First-principles data

Compound & Space group & Case & Functional & Remark & Result \\
\hline
gallium nitride & - & substitutional Ti on the Ga site (Ti_Ga), lowest-energy structure taken separately for each charge & HSE06 hybrid DFT & not checked against measurements & change in defect formation energy at -1.5% volumetric strain under hydrostatic deformation, charge state 0 65 meV; change in defect formation energy at +1.5% volumetric strain under hydrostatic deformation, charge state 0 -63 meV; formation enthalpy change of the defect in charge state 0 with -2% equibiaxial strain in the (001) plane 169 meV; formation enthalpy change of the defect in charge state 0 with +2% equibiaxial strain in the (001) plane -187 meV; change in defect formation energy at -1% strain under uniaxial stress along [100] for charge state 0, most favorable orientation 17 meV; change in defect formation energy at +1% strain under uniaxial stress along [100] for charge state 0, most favorable orientation -40 meV \\
CuAu-type In0.5Ga0.5As & - & substitutional Sn on the In site (Sn_In), ordered alloy, ground-state structure in each charge state & HSE06 hybrid DFT & not checked against measurements & hydrostatic strain-induced shift in formation energy for charge state q = +1 at ΔV/V = -1.5%, with EF at the valence band maximum 14 meV; hydrostatic strain-induced shift in formation energy for charge state q = +1 at ΔV/V = +1.5%, with EF at the valence band maximum -14 meV; formation energy at -2% (001) biaxial strain relative to the unstrained crystal, charge state +1, Fermi level at the valence band maximum 112 meV; formation energy at +2% (001) biaxial strain relative to the unstrained crystal, charge state +1, Fermi level at the valence band maximum -61 meV; change in defect formation energy at -1% strain under uniaxial stress along [100] of the tetragonal cell for charge state +1, Fermi level at the VBM 65 meV; change in defect formation energy at +1% strain under uniaxial stress along [100] of the tetragonal cell for charge state +1, Fermi level at the VBM 10 meV \\
bixbyite indium oxide & - & substitutional Br on the O site (Br_O), lowest-energy structure taken separately for each charge & HSE06 hybrid DFT & the supercell may bias an open shell's anisotropy; not checked against measurements & hydrostatic strain-induced shift in formation energy for charge state q = +2 at ΔV/V = -1.5%, with EF at the valence band maximum 284 meV; hydrostatic strain-induced shift in formation energy for charge state q = +2 at ΔV/V = +1.5%, with EF at the valence band maximum -281 meV; formation energy shift for q = +2 at EF = EV under -2% in-plane biaxial strain on (001), energetically preferred orientation 263 meV; formation energy shift for q = +2 at EF = EV under +2% in-plane biaxial strain on (001), energetically preferred orientation -429 meV; change in defect formation energy at -1% strain under uniaxial stress along [110] for charge state +2, most favorable orientation, Fermi level at the VBM 37 meV; change in defect formation energy at +1% strain under uniaxial stress along [110] for charge state +2, most favorable orientation, Fermi level at the VBM -116 meV \\
rutile germanium dioxide & - & N–F defect pair (N_O–F_O), lowest-energy structure taken separately for each charge & HSE06 hybrid DFT & not checked against measurements & change in defect formation energy at -1.5% volumetric strain under hydrostatic deformation, charge state 0 84 meV; change in defect formation energy at +1.5% volumetric strain under hydrostatic deformation, charge state 0 -84 meV; formation enthalpy change of the defect in charge state 0 with -2% equibiaxial strain in the (001) plane 137 meV; formation enthalpy change of the defect in charge state 0 with +2% equibiaxial strain in the (001) plane -156 meV; ΔEf (q = 0) at -1% strain under uniaxial stress along [100] 19 meV; ΔEf (q = 0) at +1% strain under uniaxial stress along [100] -21 meV \\
cubic diamond (carbon) & - & Ni on a lattice site (Ni_C), lowest-energy structure taken separately for each charge & HSE06 hybrid DFT & the spin is unsure; a doubtful electronic state & change in defect formation energy at -1.5% volumetric strain under hydrostatic deformation, charge state 0 359 meV; change in defect formation energy at +1.5% volumetric strain under hydrostatic deformation, charge state 0 -351 meV; change in defect formation energy at -2% biaxial strain in the (001) plane, most favorable orientation, charge state 0 744 meV; change in defect formation energy at +2% biaxial strain in the (001) plane, most favorable orientation, charge state 0 -1013 meV; change in defect formation energy at -1% strain under uniaxial stress along [110] for charge state 0, most favorable orientation 131 meV; change in defect formation energy at +1% strain under uniaxial stress along [110] for charge state 0, most favorable orientation -254 meV \\
4H-silicon carbide & #186 & substitutional Zn on the Si site (Zn_Si), lowest-energy structure taken separately for each charge & HSE06 hybrid DFT & not checked against measurements & hydrostatic strain-induced shift in formation energy for charge state q = -2 at ΔV/V = -1.5%, with EF at the valence band maximum 127 meV; hydrostatic strain-induced shift in formation energy for charge state q = -2 at ΔV/V = +1.5%, with EF at the valence band maximum -128 meV; formation energy at -2% (001) biaxial strain relative to the unstrained crystal, charge state -2, Fermi level at the valence band maximum 140 meV; formation energy at +2% (001) biaxial strain relative to the unstrained crystal, charge state -2, Fermi level at the valence band maximum -503 meV; change in defect formation energy at -1% strain under uniaxial stress along [100] for charge state -2, most favorable orientation, Fermi level at the VBM -77 meV; change in defect formation energy at +1% strain under uniaxial stress along [100] for charge state -2, most favorable orientation, Fermi level at the VBM -136 meV \\
Al & Fm-3m & Ti on Al's site & DFT (PBEsol) & this method missed its lab check & formation energy change ΔE_form for a -1.5% hydrostatic change in cell volume -7 meV; formation energy change ΔE_form for a +1.5% hydrostatic change in cell volume 9 meV; E_f(ε) − E_f(0) for biaxial strain ε = -2% in the (111) plane -3 meV; E_f(ε) − E_f(0) for biaxial strain ε = +2% in the (111) plane 32 meV; formation energy change ΔE_form (uniaxial stress ∥ [100], -1% strain) 0 meV; formation energy change ΔE_form (uniaxial stress ∥ [100], +1% strain) 2 meV \\
InGaZnO4 & P2/m & W on Ga's site, with its cations ordered, in its lowest form at each charge & HSE06 hybrid DFT & not checked against measurements & hydrostatic strain-induced shift in formation energy for charge state q = +3 at ΔV/V = -1.5%, with EF at the valence band maximum 269 meV; hydrostatic strain-induced shift in formation energy for charge state q = +3 at ΔV/V = +1.5%, with EF at the valence band maximum -264 meV; formation energy at -2% (001) biaxial strain relative to the unstrained crystal, charge state +3, Fermi level at the valence band maximum -188 meV; formation energy at +2% (001) biaxial strain relative to the unstrained crystal, charge state +3, Fermi level at the valence band maximum 153 meV; change in defect formation energy at -1% strain under uniaxial stress along [100], charge state +3, Fermi level at the VBM 2 meV; change in defect formation energy at +1% strain under uniaxial stress along [100], charge state +3, Fermi level at the VBM -8 meV \\
monoclinic HfO2 & P21/c & Cd on Hf's site, in its lowest form at each charge & HSE06 hybrid DFT & not checked against measurements & hydrostatic strain-induced shift in formation energy for charge state q = -2 at ΔV/V = -1.5%, with EF at the valence band maximum 171 meV; hydrostatic strain-induced shift in formation energy for charge state q = -2 at ΔV/V = +1.5%, with EF at the valence band maximum -153 meV; formation energy at -2% (001) biaxial strain relative to the unstrained crystal, charge state -2, Fermi level at the valence band maximum 447 meV; formation energy at +2% (001) biaxial strain relative to the unstrained crystal, charge state -2, Fermi level at the valence band maximum -381 meV; change in defect formation energy at -1% strain under uniaxial stress along [100], charge state -2, Fermi level at the VBM 117 meV; change in defect formation energy at +1% strain under uniaxial stress along [100], charge state -2, Fermi level at the VBM -121 meV \\
rock-salt TiC & Fm-3m & Cl on C's site & DFT (PBEsol) & not checked against measurements & formation energy change ΔE_form for a -1.5% hydrostatic change in cell volume 248 meV; formation energy change ΔE_form for a +1.5% hydrostatic change in cell volume -243 meV; E_f(ε) − E_f(0) for biaxial strain ε = -2% in the (001) plane 554 meV; E_f(ε) − E_f(0) for biaxial strain ε = +2% in the (001) plane -463 meV; formation energy change ΔE_form (uniaxial stress ∥ [100], -1% strain) 111 meV; formation energy change ΔE_form (uniaxial stress ∥ [100], +1% strain) -98 meV \\
HfZrO4 & Pc & vacancy of O next to a vacancy of O, an ordered alloy, in its lowest form at each charge & HSE06 hybrid DFT & not checked against measurements & change in defect formation energy at -1.5% volumetric strain under hydrostatic deformation, charge state 0 -86 meV; change in defect formation energy at +1.5% volumetric strain under hydrostatic deformation, charge state 0 71 meV; formation enthalpy change of the defect in charge state 0 with -2% equibiaxial strain in the (001) plane -94 meV; formation enthalpy change of the defect in charge state 0 with +2% equibiaxial strain in the (001) plane 2 meV; ΔEf (q = 0) at -1% strain under uniaxial stress along [100] -17 meV; ΔEf (q = 0) at +1% strain under uniaxial stress along [100] 10 meV \\
wurtzite AlN & P63mc & Y on Al's site next to a vacancy of Al, in its lowest form at each charge & HSE06 hybrid DFT & not checked against measurements & hydrostatic strain-induced shift in formation energy for charge state q = -2 at ΔV/V = -1.5%, with EF at the valence band maximum 264 meV; hydrostatic strain-induced shift in formation energy for charge state q = -2 at ΔV/V = +1.5%, with EF at the valence band maximum -277 meV; formation energy at -2% (001) biaxial strain relative to the unstrained crystal, charge state -2, Fermi level at the valence band maximum 1046 meV; formation energy at +2% (001) biaxial strain relative to the unstrained crystal, charge state -2, Fermi level at the valence band maximum -1271 meV; change in defect formation energy at -1% strain under uniaxial stress along [100] for charge state -2, most favorable orientation, Fermi level at the VBM 203 meV; change in defect formation energy at +1% strain under uniaxial stress along [100] for charge state -2, most favorable orientation, Fermi level at the VBM -226 meV \\
CsCl-type ruthenium aluminide & - & substitutional Be on the Ru site (Be_Ru) & DFT (PBEsol) & not checked against measurements & formation energy change ΔE_form for a -1.5% hydrostatic change in cell volume -34 meV; formation energy change ΔE_form for a +1.5% hydrostatic change in cell volume 26 meV; E_f(ε) − E_f(0) for biaxial strain ε = -2% in the (001) plane -88 meV; E_f(ε) − E_f(0) for biaxial strain ε = +2% in the (001) plane 2 meV; formation energy change ΔE_form (uniaxial stress ∥ [100], -1% strain) -12 meV; formation energy change ΔE_form (uniaxial stress ∥ [100], +1% strain) 3 meV \\
fluorite calcium fluoride & - & native F interstitial (F_i), lowest-energy structure taken separately for each charge & HSE06 hybrid DFT & the supercell may bias an open shell's anisotropy; not checked against measurements & change in defect formation energy at -1.5% volumetric strain under hydrostatic deformation, charge state 0 60 meV; change in defect formation energy at +1.5% volumetric strain under hydrostatic deformation, charge state 0 -58 meV; change in defect formation energy at -2% biaxial strain in the (001) plane, most favorable orientation, charge state 0 112 meV; change in defect formation energy at +2% biaxial strain in the (001) plane, most favorable orientation, charge state 0 -120 meV; change in defect formation energy at -1% strain under uniaxial stress along [110] for charge state 0, most favorable orientation 2 meV; change in defect formation energy at +1% strain under uniaxial stress along [110] for charge state 0, most favorable orientation -28 meV \\
zinc-blende GaP & F-43m & O on P's site, in its lowest form at each charge & HSE06 hybrid DFT & not checked against measurements & change in defect formation energy at -1.5% volumetric strain under hydrostatic deformation, charge state 0 -108 meV; change in defect formation energy at +1.5% volumetric strain under hydrostatic deformation, charge state 0 100 meV; change in defect formation energy at -1% strain under uniaxial stress along [110] for charge state 0, most favorable orientation -78 meV; change in defect formation energy at +1% strain under uniaxial stress along [110] for charge state 0, most favorable orientation -4 meV \\
zinc oxide & - & substitutional Li on the Zn site (Li_Zn), lowest-energy structure taken separately for each charge & HSE06 hybrid DFT & unreliable, as a carrier is only weakly bound; not checked against measurements & change in defect formation energy at -1.5% volumetric strain under hydrostatic deformation, charge state 0 -56 meV; change in defect formation energy at +1.5% volumetric strain under hydrostatic deformation, charge state 0 47 meV; formation enthalpy change of the defect in charge state 0 with -2% equibiaxial strain in the (001) plane -108 meV; formation enthalpy change of the defect in charge state 0 with +2% equibiaxial strain in the (001) plane 76 meV; change in defect formation energy at -1% strain under uniaxial stress along [100] for charge state 0, most favorable orientation -31 meV; change in defect formation energy at +1% strain under uniaxial stress along [100] for charge state 0, most favorable orientation -4 meV \\
c-boron nitride & - & H–C defect pair (H_i–C_B), lowest-energy structure taken separately for each charge & HSE06 hybrid DFT & not checked against measurements & change in defect formation energy at -1.5% volumetric strain under hydrostatic deformation, charge state 0 182 meV; change in defect formation energy at +1.5% volumetric strain under hydrostatic deformation, charge state 0 -179 meV; change in defect formation energy at -2% biaxial strain in the (001) plane, most favorable orientation, charge state 0 364 meV; change in defect formation energy at +2% biaxial strain in the (001) plane, most favorable orientation, charge state 0 -385 meV; change in defect formation energy at -1% strain under uniaxial stress along [110] for charge state 0, most favorable orientation -34 meV; change in defect formation energy at +1% strain under uniaxial stress along [110] for charge state 0, most favorable orientation -226 meV \\
copper & - & Ti on a lattice site (Ti_Cu) & DFT (PBEsol) & this method missed its lab check & formation energy change ΔE_form for a -1.5% hydrostatic change in cell volume 78 meV; formation energy change ΔE_form for a +1.5% hydrostatic change in cell volume -74 meV; E_f(ε) − E_f(0) for biaxial strain ε = -2% in the (111) plane 121 meV; E_f(ε) − E_f(0) for biaxial strain ε = +2% in the (111) plane -134 meV; formation energy change ΔE_form (uniaxial stress ∥ [100], -1% strain) 6 meV; formation energy change ΔE_form (uniaxial stress ∥ [100], +1% strain) -12 meV \\
diamond cubic Si & Fd-3m & Be on Si's site, in its lowest form at each charge & HSE06 hybrid DFT & the spin is unsure & change in defect formation energy at -1.5% volumetric strain under hydrostatic deformation, charge state 0 -58 meV; change in defect formation energy at +1.5% volumetric strain under hydrostatic deformation, charge state 0 50 meV; change in defect formation energy at -2% biaxial strain in the (001) plane, most favorable orientation, charge state 0 -267 meV; change in defect formation energy at +1% strain under uniaxial stress along [110] for charge state 0, most favorable orientation -26 meV \\
monoclinic zirconia & - & substitutional Co on the Zr site (Co_Zr), lowest-energy structure taken separately for each charge & HSE06 hybrid DFT & the supercell may bias an open shell's anisotropy; not checked against measurements & hydrostatic strain-induced shift in formation energy for charge state q = -1 at ΔV/V = -1.5%, with EF at the valence band maximum -41 meV; hydrostatic strain-induced shift in formation energy for charge state q = -1 at ΔV/V = +1.5%, with EF at the valence band maximum 56 meV; formation energy at -2% (001) biaxial strain relative to the unstrained crystal, charge state -1, Fermi level at the valence band maximum -125 meV; formation energy at +2% (001) biaxial strain relative to the unstrained crystal, charge state -1, Fermi level at the valence band maximum 98 meV; change in defect formation energy at -1% strain under uniaxial stress along [100], charge state -1, Fermi level at the VBM 7 meV; change in defect formation energy at +1% strain under uniaxial stress along [100], charge state -1, Fermi level at the VBM -3 meV \\
alpha-quartz SiO2 & P3221 & Pb on Si's site, in its lowest form at each charge & HSE06 hybrid DFT & a doubtful state; not checked against measurements & hydrostatic strain-induced shift in formation energy for charge state q = -2 at ΔV/V = -1.5%, with EF at the valence band maximum 97 meV; hydrostatic strain-induced shift in formation energy for charge state q = -2 at ΔV/V = +1.5%, with EF at the valence band maximum -98 meV; change in defect formation energy at -1% strain under uniaxial stress along [100] for charge state -2, most favorable orientation, Fermi level at the VBM 29 meV; change in defect formation energy at +1% strain under uniaxial stress along [100] for charge state -2, most favorable orientation, Fermi level at the VBM -148 meV \\
indium phosphide & - & H–N defect pair (H_i–N_P), lowest-energy structure taken separately for each charge & HSE06 hybrid DFT & - & hydrostatic strain-induced shift in formation energy for charge state q = +1 at ΔV/V = -1.5%, with EF at the valence band maximum -31 meV; hydrostatic strain-induced shift in formation energy for charge state q = +1 at ΔV/V = +1.5%, with EF at the valence band maximum 27 meV; formation energy shift for q = +1 at EF = EV under -2% in-plane biaxial strain on (001), energetically preferred orientation 19 meV; formation energy shift for q = +1 at EF = EV under +2% in-plane biaxial strain on (001), energetically preferred orientation 146 meV; change in defect formation energy at -1% strain under uniaxial stress along [110] for charge state +1, most favorable orientation, Fermi level at the VBM 13 meV; change in defect formation energy at +1% strain under uniaxial stress along [110] for charge state +1, most favorable orientation, Fermi level at the VBM 9 meV \\
platinum & - & Li on a lattice site (Li_Pt) & DFT (PBEsol) & this method missed its lab check & formation energy change ΔE_form for a -1.5% hydrostatic change in cell volume -107 meV; formation energy change ΔE_form for a +1.5% hydrostatic change in cell volume 93 meV; E_f(ε) − E_f(0) for biaxial strain ε = -2% in the (111) plane -102 meV; E_f(ε) − E_f(0) for biaxial strain ε = +2% in the (111) plane 111 meV; formation energy change ΔE_form (uniaxial stress ∥ [100], -1% strain) -12 meV; formation energy change ΔE_form (uniaxial stress ∥ [100], +1% strain) 11 meV \\
sphalerite (zinc sulfide) & - & sulfur divacancy (V_S–V_S), lowest-energy structure taken separately for each charge & HSE06 hybrid DFT & not checked against measurements & change in defect formation energy at -1.5% volumetric strain under hydrostatic deformation, charge state 0 -227 meV; change in defect formation energy at +1.5% volumetric strain under hydrostatic deformation, charge state 0 178 meV; change in defect formation energy at +2% biaxial strain in the (001) plane, most favorable orientation, charge state 0 167 meV; change in defect formation energy at +1% strain under uniaxial stress along [110] for charge state 0, most favorable orientation 20 meV \\
zinc-blende Si0.5Ge0.5 & - & vacancy–B defect pair (V_Si–B_Ge), ordered alloy, ground-state structure in each charge state & HSE06 hybrid DFT & not checked against measurements & hydrostatic strain-induced shift in formation energy for charge state q = +1 at ΔV/V = -1.5%, with EF at the valence band maximum -163 meV; hydrostatic strain-induced shift in formation energy for charge state q = +1 at ΔV/V = +1.5%, with EF at the valence band maximum 136 meV; formation energy shift for q = +1 at EF = EV under +2% in-plane biaxial strain on (001), energetically preferred orientation 338 meV; change in defect formation energy at -1% strain under uniaxial stress along [110] for charge state +1, most favorable orientation, Fermi level at the VBM -69 meV; change in defect formation energy at +1% strain under uniaxial stress along [110] for charge state +1, most favorable orientation, Fermi level at the VBM 44 meV \\
β-gallium oxide & #12 & Li–F defect pair (Li_Ga–F_O), lowest-energy structure taken separately for each charge & HSE06 hybrid DFT & the supercell may bias an open shell's anisotropy; not checked against measurements & hydrostatic strain-induced shift in formation energy for charge state q = +1 at ΔV/V = -1.5%, with EF at the valence band maximum 50 meV; hydrostatic strain-induced shift in formation energy for charge state q = +1 at ΔV/V = +1.5%, with EF at the valence band maximum -58 meV; formation energy at -2% (001) biaxial strain relative to the unstrained crystal, charge state +1, Fermi level at the valence band maximum 151 meV; formation energy at +2% (001) biaxial strain relative to the unstrained crystal, charge state +1, Fermi level at the valence band maximum -180 meV; change in defect formation energy at -1% strain under uniaxial stress along [100], charge state +1, Fermi level at the VBM 62 meV; change in defect formation energy at +1% strain under uniaxial stress along [100], charge state +1, Fermi level at the VBM -68 meV \\
germanium & - & monovacancy (V_Ge), lowest-energy structure taken separately for each charge & HSE06 hybrid DFT & the spin is unsure & hydrostatic strain-induced shift in formation energy for charge state q = -1 at ΔV/V = -1.5%, with EF at the valence band maximum -120 meV; hydrostatic strain-induced shift in formation energy for charge state q = -1 at ΔV/V = +1.5%, with EF at the valence band maximum 96 meV; formation energy shift for q = -1 at EF = EV under +2% in-plane biaxial strain on (001), energetically preferred orientation -62 meV; change in defect formation energy at -1% strain under uniaxial stress along [110] for charge state -1, most favorable orientation, Fermi level at the VBM -124 meV; change in defect formation energy at +1% strain under uniaxial stress along [110] for charge state -1, most favorable orientation, Fermi level at the VBM -7 meV \\
rhodium & - & Au on a lattice site (Au_Rh) & DFT (PBEsol) & this method missed its lab check & formation energy change ΔE_form for a -1.5% hydrostatic change in cell volume 94 meV; formation energy change ΔE_form for a +1.5% hydrostatic change in cell volume -92 meV; E_f(ε) − E_f(0) for biaxial strain ε = -2% in the (111) plane 180 meV; E_f(ε) − E_f(0) for biaxial strain ε = +2% in the (111) plane -187 meV; formation energy change ΔE_form (uniaxial stress ∥ [100], -1% strain) 23 meV; formation energy change ΔE_form (uniaxial stress ∥ [100], +1% strain) -25 meV \\
alpha-MoSi2 & I4/mmm & N on Si's site & DFT (PBEsol) & not checked against measurements & formation energy change ΔE_form for a -1.5% hydrostatic change in cell volume -58 meV; formation energy change ΔE_form for a +1.5% hydrostatic change in cell volume 52 meV; E_f(ε) − E_f(0) for biaxial strain ε = -2% in the (001) plane -512 meV; E_f(ε) − E_f(0) for biaxial strain ε = +2% in the (001) plane 434 meV; formation energy change ΔE_form (uniaxial stress ∥ [100], -1% strain) -95 meV; formation energy change ΔE_form (uniaxial stress ∥ [100], +1% strain) 83 meV \\
α-Al2O3 & R-3c & interstitial H next to interstitial O, in its lowest form at each charge & HSE06 hybrid DFT & not checked against measurements & hydrostatic strain-induced shift in formation energy for charge state q = +1 at ΔV/V = -1.5%, with EF at the valence band maximum 271 meV; hydrostatic strain-induced shift in formation energy for charge state q = +1 at ΔV/V = +1.5%, with EF at the valence band maximum -264 meV; formation energy at -2% (001) biaxial strain relative to the unstrained crystal, charge state +1, Fermi level at the valence band maximum 666 meV; formation energy at +2% (001) biaxial strain relative to the unstrained crystal, charge state +1, Fermi level at the valence band maximum -457 meV; change in defect formation energy at -1% strain under uniaxial stress along [100] for charge state +1, most favorable orientation, Fermi level at the VBM 53 meV; change in defect formation energy at +1% strain under uniaxial stress along [100] for charge state +1, most favorable orientation, Fermi level at the VBM -142 meV \\
aluminum arsenide & - & vacancy on the As sublattice (V_As), lowest-energy structure taken separately for each charge & HSE06 hybrid DFT & not checked against measurements & hydrostatic strain-induced shift in formation energy for charge state q = +1 at ΔV/V = -1.5%, with EF at the valence band maximum -92 meV; hydrostatic strain-induced shift in formation energy for charge state q = +1 at ΔV/V = +1.5%, with EF at the valence band maximum 74 meV; formation energy shift for q = +1 at EF = EV under -2% in-plane biaxial strain on (001), energetically preferred orientation -86 meV; formation energy shift for q = +1 at EF = EV under +2% in-plane biaxial strain on (001), energetically preferred orientation 204 meV; change in defect formation energy at +1% strain under uniaxial stress along [110] for charge state +1, most favorable orientation, Fermi level at the VBM 48 meV \\
θ-TaN & P-6m2 & S on N's site & DFT (PBEsol) & a doubtful electronic state; not checked against measurements & formation energy change ΔE_form for a -1.5% hydrostatic change in cell volume 294 meV; formation energy change ΔE_form for a +1.5% hydrostatic change in cell volume -286 meV; E_f(ε) − E_f(0) for biaxial strain ε = -2% in the (001) plane 613 meV; E_f(ε) − E_f(0) for biaxial strain ε = +2% in the (001) plane -602 meV; formation energy change ΔE_form (uniaxial stress ∥ [100], -1% strain) 110 meV; formation energy change ΔE_form (uniaxial stress ∥ [100], +1% strain) -103 meV \\